Simulation summary

When rhombohedral InGa3Al2N6 [R3] is calculated with GGA-PBEsol, the electron effective mass is 0.20 m_e.
When tetragonal YScIn2N4 [I-4m2] is calculated with GGA-PBEsol, the electron effective mass is 0.19 m_e.